{"formula": "Mo((CH3)3CN)2(N(CH3)2)2 adsorbed on Mo(110) precovered with 4.6 O per nm²", "case": "simulation cell of 1.75 nm² in the surface plane", "xc": "rev-vdW-DF2", "net atoms-in-molecules (AIM) charge of the adsorbate [e]": -1.35, "adsorbate-induced work function change [eV]": -1.22, "highest harmonic wavenumber of the adsorbate [cm-1]": 3090}
{"formula": "the gas-phase reaction CoCp(chd) → Co(chd) + Cp", "case": "chd: 1,3-cyclohexadiene", "xc": "PBE0-D3(BJ)", "remark": "not checked against measurements; a ground state's spin is unsure", "bond dissociation enthalpy at 298 K [kJ mol⁻¹]": 393.5, "ΔS(298 K, 1 bar) for the reaction [J/(mol K)]": 219}
{"formula": "the gas-phase insertion PtCl2(CO)2 + SiF2 → Pt(SiClF2)Cl(CO)2", "xc": "PW6B95-D3(BJ)//ωB97X-D3(BJ)", "remark": "the same calculation in ωB97M-V missed its lab check on activation energies; a lower saddle may exist", "activation enthalpy at 298 K relative to the separated reactants on the singlet surface [kJ mol⁻¹]": -12.3}
{"formula": "beta-Si3N4", "sg": "P63/m", "case": "In on Si's site", "xc": "DFT-r2SCAN", "d_min(In–N), q = 0 [angstrom]": 2.00, "In dopant offset from the lattice site at q = 0 [angstrom]": 0.12, "d_min(In–N), q = -1 [angstrom]": 2.00, "In dopant offset from the lattice site at q = -1 [angstrom]": 0.10, "d_min(In–N), q = -3 [angstrom]": 2.19, "In dopant offset from the lattice site at q = -3 [angstrom]": 1.90}
{"formula": "β-Ga2O3 (C2/m) with Sn on 2.5% of the Ga sites (9.5×10²⁰ cm⁻³)", "case": "periodic array of neutral dopants, site beside 6 O, at the undoped r2SCAN lattice", "xc": "DFT-r2SCAN", "remark": "the same calculation in HSE06 missed its lab check", "change in the electron optical mass on including SOC (rigid bands of the undoped host filled with as many electrons) [%]": 0.0}
{"formula": "freestanding (10-10)-oriented film of wurtzite ZnO (P63mc, 6 cation layers thick)", "case": "no adsorbates", "xc": "r2SCAN+rVV10", "remark": "not checked against measurements", "average Bader charge on the cations of cation plane 1, counting inwards from the surface (mean of the two sides) [e]": 1.24, "average Bader charge on the cations of cation plane 2, counting inwards from the surface (mean of the two sides) [e]": 1.26, "average Bader charge on the cations of cation plane 3, counting inwards from the surface (mean of the two sides) [e]": 1.27}
{"formula": "gas-phase reaction GeMe3(NMe2) → GeMe2(NMe2) + Me", "xc": "r2SCAN-D4//PBE0-D3(BJ)", "bond dissociation enthalpy at 298 K [kJ mol⁻¹]": 291.0}
{"formula": "AlN (10-10) surface, NH2:Al = 1:1 and H:N = 1:1 in the top layer, NH2 on Al and H on N", "case": "reaction N-AlMe(OiPr)* + H → N-AlMe* + iPrOH (ligand's removal by a hydrogen atom; following N-H* + AlMe2(OiPr) → N-AlMe(OiPr)* + CH4; the grafted Al is bonded to one N and one NH2 of the surface), 0.93 nm² slab cell", "xc": "rev-vdW-DF2//r2SCAN+rVV10", "remark": "not checked against measurements", "E_a (relative to the adsorbed state) [eV]": 0.51, "relative energy of the transition state (zero = separated reactants) [eV]": 0.17, "reverse barrier from the adsorbed products [eV]": 0.10, "ΔE‡_overall, largest rise from any state to a subsequent one, desorption step included [eV]": 0.77}
{"formula": "ionizing electron–TeBr(NH2) collision in the gas phase that yields the TeBr cation, a neutral NH2 fragment and 2 free electrons", "xc": "r2SCAN-D4//ωB97X-D3(BJ)", "remark": "not checked against measurements", "thermodynamic energy threshold E_thr at 0 K [eV]": 10.76}
{"formula": "amorphous phase of HfSiO4", "case": "reaction Hf-O + HCl → Hf-Cl + H-O of one molecule with one Hf-O bond, at one representative 2.11 Å Hf–O bond, attacked Hf coordinated by 6 O, leaving O by 1 Si and 2 Hf at 92° and 135° to that bond", "xc": "r2SCAN on r2SCAN+rVV10 geometries", "remark": "barely checked against measurements; a learned potential made the glass; probably about 0.2 eV too low, to judge by coupled cluster on molecules; the search is unsure in glasses with a metal; the attacked bond doesn't fully break", "relative TS energy ΔE_TS (w.r.t. the gas-phase reactant and guest-free glass) [eV]": 1.38, "E_a (from the molecule's lowest state next to the bond) [eV]": 0.06}
{"formula": "parallel bilayer of SnSe2 on HfSe2 in AbC CaB stacking", "case": "sites labeled bottom to top, uppercase for anions and lowercase for cations, strained to the same lattice parameter", "xc": "rev-vdW-DF2", "remark": "not checked against measurements; sensitive to the choice of valence shells", "E_rel (reference: AbC AbC stacking) [meV per unit cell]": 84.47, "perpendicular distance between facing atomic planes of neighbouring layers [angstrom]": 3.662}
{"formula": "otherwise uncovered silicon (001) surface with 2×1 periodicity", "case": "reaction H* + H* → H2(g) (recombinative desorption) at neighbouring atoms of two dimers in one row (Ge-H and Ge-H), 2.36 nm² slab cell", "xc": "rev-vdW-DF2//r2SCAN+rVV10", "remark": "not checked against measurements; a state with two lone dangling bonds may have a lower, spin-polarized form", "reaction energy to the separated products [eV]": 0.68, "surface reaction energy excluding product desorption [eV]": 0.61, "energy required to desorb the gaseous product [eV]": 0.07}